Simulation summary

We ran r²SCAN on W_Al at the (112)[1-10] symmetric tilt grain boundary in θ-CuAl2 (one solute per 0.83 nm² of GB, occupying the Al site that is most compressed) (remark: not checked against measurements) and found that its segregation energy E_seg (zero: solute substituting in bulk CuAl2, negative: bound) is 0.16 eV.